intermetallic Co₂Ga₂Sn (P3̄m1, #164)
functional: r2SCAN
Co–Ga nearest-neighbor distance: 2.39 Å
Co–Sn nearest-neighbor distance: 2.52 Å

LaMnAgGe₂ (lanthanum manganese silver germanide) (I4̄m2, #119)
functional: r2SCAN
NN Ge–Ge separation: 2.52 Å
Ag–Ge nearest-neighbor distance: 2.62 Å
Mn–Ge nearest-neighbor distance: 2.62 Å
La–Ge nearest-neighbor distance: 3.31 Å

YIrIn2 (Cmcm)
functional: r2SCAN
Ir–In nearest-neighbor distance: 2.76 Å
Y–Ir nearest-neighbor distance: 2.98 Å

CaCoF₄ (calcium cobalt fluoride) (Cmmm, #65)
functional: r2SCAN+U
Co–F nearest-neighbor distance: 2.00 Å
Ca–F nearest-neighbor distance: 2.23 Å

LaAuSbS (R3̄m, #166)
functional: r2SCAN+rVV10
Au–Sb nearest-neighbor distance: 2.69 Å
La–S nearest-neighbor distance: 2.82 Å

PrRu₂Ge₂ (praseodymium ruthenium germanide) (I4/mmm, #139)
functional: r2SCAN
Ru–Ge nearest-neighbor distance: 2.43 Å
Pr–Ru nearest-neighbor distance: 3.30 Å

Gd₄Cr₄O₁₁ (gadolinium chromium oxide) (P1, #1)
functional: r2SCAN+U
Cr–O nearest-neighbor distance: 1.97 Å
Gd–O nearest-neighbor distance: 2.25 Å

Li₄MgReO₆ (lithium magnesium rhenium oxide) (C2, #5)
functional: r2SCAN
Re–O nearest-neighbor distance: 1.87 Å
Li–O nearest-neighbor distance: 2.03 Å
Mg–O nearest-neighbor distance: 2.04 Å

Zr₄InGeC₂ (P6̄m2, #187)
functional: r2SCAN
Zr–C nearest-neighbor distance: 2.30 Å
Zr–Ge nearest-neighbor distance: 2.90 Å
Zr–In nearest-neighbor distance: 3.17 Å

intermetallic Y₂HfRh₃ (P3̄m1, #164)
functional: r2SCAN
Y–Rh nearest-neighbor distance: 2.80 Å
Hf–Rh nearest-neighbor distance: 2.85 Å

Sc₂Ru₅B₄ (scandium ruthenium boride) (Pbam, #55)
functional: r2SCAN
NN B–B separation: 1.88 Å
Ru–B nearest-neighbor distance: 2.17 Å
Sc–Ru nearest-neighbor distance: 2.64 Å

C₁₁H₁₁NO₄S (P1̄, #2)
functional: r2SCAN+rVV10
H–O nearest-neighbor distance: 1.03 Å
C–H nearest-neighbor distance: 1.08 Å
C–O nearest-neighbor distance: 1.26 Å
NN C–C separation: 1.39 Å
C–N nearest-neighbor distance: 1.43 Å
O–S nearest-neighbor distance: 1.44 Å

K₂Na₃P₃O₁₀ (C2/c, #15)
functional: r2SCAN
P–O nearest-neighbor distance: 1.50 Å
Na–O nearest-neighbor distance: 2.34 Å
K–O nearest-neighbor distance: 2.77 Å

intermetallic Ta₂Nb₅Pt (I4/mmm, #139)
functional: r2SCAN
Ta–Nb nearest-neighbor distance: 2.81 Å
NN Nb–Nb separation: 2.83 Å
Nb–Pt nearest-neighbor distance: 2.83 Å

YbAm₂NbO₆ (ytterbium americium niobium oxide) (P2₁/c, #14)
functional: r2SCAN
Nb–O nearest-neighbor distance: 2.01 Å
Yb–O nearest-neighbor distance: 2.25 Å
Am–O nearest-neighbor distance: 2.42 Å

K5NaO2Cl2 (Amm2)
functional: r2SCAN+rVV10
Na–O nearest-neighbor distance: 2.20 Å
K–O nearest-neighbor distance: 2.57 Å
K–Cl nearest-neighbor distance: 3.20 Å
Na–Cl nearest-neighbor distance: 3.25 Å

intermetallic Zr₃Co₂In₂ (Cmmm, #65)
functional: r2SCAN
NN Co–Co separation: 2.30 Å
Zr–Co nearest-neighbor distance: 2.62 Å
Co–In nearest-neighbor distance: 2.78 Å
Zr–In nearest-neighbor distance: 3.11 Å

Ba5Ga5Sb (P-6m2)
functional: r2SCAN
NN Ga–Ga separation: 2.68 Å
Ba–Ga nearest-neighbor distance: 3.46 Å
Ba–Sb nearest-neighbor distance: 3.46 Å

intermetallic VCrAl (I4mm, #107)
functional: r2SCAN
V–Cr nearest-neighbor distance: 2.52 Å
Cr–Al nearest-neighbor distance: 2.68 Å

Fr₂InAmI₆ (francium indium americium iodide) (Fm3̄m, #225)
functional: r2SCAN+rVV10
Am–I nearest-neighbor distance: 3.10 Å
In–I nearest-neighbor distance: 3.12 Å
Fr–I nearest-neighbor distance: 4.40 Å

NiCu2Au8 (C2/m)
functional: r2SCAN
Cu–Au nearest-neighbor distance: 2.69 Å
Ni–Au nearest-neighbor distance: 2.72 Å

KCdIrCl₆ (potassium cadmium iridium chloride) (P312, #149)
functional: r2SCAN+rVV10
Ir–Cl nearest-neighbor distance: 2.35 Å
Cd–Cl nearest-neighbor distance: 2.63 Å
K–Cl nearest-neighbor distance: 3.07 Å

ZnNi₄O₆ (zinc nickel oxide) (Cmcm, #63)
functional: r2SCAN+U
Ni–O nearest-neighbor distance: 1.91 Å
Zn–O nearest-neighbor distance: 2.01 Å

YCdInS₄ (yttrium cadmium indium sulfide) (Imma, #74)
functional: r2SCAN
Cd–S nearest-neighbor distance: 2.53 Å
In–S nearest-neighbor distance: 2.65 Å
Y–S nearest-neighbor distance: 2.71 Å

Fe₄BiSb₁₂ (iron bismuth antimonide) (Im3̄, #204)
functional: r2SCAN
Fe–Sb nearest-neighbor distance: 2.60 Å
Bi–Sb nearest-neighbor distance: 3.45 Å

niobium pentachloride (P2₁/c, #14)
functional: r2SCAN+rVV10
Nb–Cl nearest-neighbor distance: 2.26 Å

Sr₂Pt₄Si₂As (I4̄m2, #119)
functional: r2SCAN
Pt–Si nearest-neighbor distance: 2.32 Å
Pt–As nearest-neighbor distance: 2.47 Å
Sr–Pt nearest-neighbor distance: 3.18 Å

intermetallic CaNb₆Sn₆ (P6/mmm, #191)
functional: r2SCAN
NN Nb–Nb separation: 2.89 Å
Nb–Sn nearest-neighbor distance: 2.94 Å
Ca–Sn nearest-neighbor distance: 2.99 Å

intermetallic La₂Rh₃IrGa₄ (P4̄m2, #115)
functional: r2SCAN
Rh–Ga nearest-neighbor distance: 2.46 Å
Ir–Ga nearest-neighbor distance: 2.47 Å
La–Rh nearest-neighbor distance: 3.31 Å

V₃PtN (vanadium platinum nitride) (C2/m, #12)
functional: r2SCAN
V–N nearest-neighbor distance: 1.96 Å
V–Pt nearest-neighbor distance: 2.67 Å

intermetallic MgPdSn₂ (P2₁/m, #11)
functional: r2SCAN
Pd–Sn nearest-neighbor distance: 2.78 Å
Mg–Pd nearest-neighbor distance: 2.88 Å

boron iodide (P6₃/m, #176)
functional: r2SCAN+rVV10
B–I nearest-neighbor distance: 2.12 Å